First-principles data

DD-PBE0 on HSE06 geometries gives Ru on Zr's site in monoclinic ZrO2 (P21/c) (charge +1, spin 3/2, about C1 symmetry, nucleus: Zr with 7 O at 2.04 to 2.25 Å, 3.2 Å from the atom with the most spin) (remark: not checked against measurements; the sign means little, as η is near 1) a CQ(⁹¹Zr) of -19.3 MHz.